r²SCAN+U predicts that double perovskite CaMnTi2O6 (P42mc) has a Ca c-axis RMS displacement at 298 K of 0.069 Å, a square root of the mean-square displacement (MSD) of Ca along an axis normal to c at 298 K of 0.093 Å, a Mn c-axis RMS displacement at 298 K of 0.095 Å, a square root of the mean-square displacement (MSD) of Mn along an axis normal to c at 298 K of 0.081 Å, a Ti c-axis RMS displacement at 298 K of 0.064 Å and a square root of the mean-square displacement (MSD) of Ti along an axis normal to c at 298 K of 0.063 Å.

r²SCAN+U predicts that Co(VO)2(PO4)2·4H2O (P-1) has an ω_max of 3607 1/cm, a highest zone-centre LO frequency of 3607 1/cm, an average phonon frequency of 833 1/cm, an equivalent Debye temperature for the first phonon frequency moment of 1597 K, a width of the largest phonon bandgap of 1821 1/cm and a ZPE of 154.8 meV/atom.